At the optB88-vdW level, LaTlTe2 (space group R-3m) (remark: without LO-TO splitting) shows a maximum zone-center phonon frequency (no LO-TO splitting) of 136 cm^-1.
At the optB88-vdW level, BaSe2Mo2O11 (space group Cmc2_1, #36) (remark: doubtful) shows a harmonic mean of the directional hole effective masses of 4.739 m_e.
At the GGA-PBEsol level, Al7NiCo2Ru4 (space group C2/m, #12) shows a density of states within about 0.4 eV of the Fermi energy of 0.482 states/eV per atom, a VRH shear modulus G of 121.1 GPa, a Hill-averaged Young's modulus of 303.5 GPa, a Poisson's ratio (Voigt–Reuss–Hill average) of 0.253, a longitudinal wave speed c_L in a polycrystal of 7.071 km s⁻¹ and a transverse elastic wave velocity in the polycrystal of 4.064 km s⁻¹.
According to r²SCAN, PdAg2F3Br (space group Amm2, #38) (on the lattice of K2PdF3Br) has a calculated energy gap of 1.01 eV.